DFT results

DFT (r2SCAN) predicts that PdB (space group P-3) has a volume per atom of 11 Å3/atom.

DFT (r2SCAN) gives ruthenium germanide (Ru3Ge) (space group P63/mmc) a volume per atom of 14 Å3/atom.

r²SCAN+U gives cobalt metastannate (CoSnO3) (space group R3c) a volume per atom of 11 Å3/atom.

DFT (r2SCAN) gives CaV4CoInSi (space group C2/m) a volume per atom of 16 Å3/atom.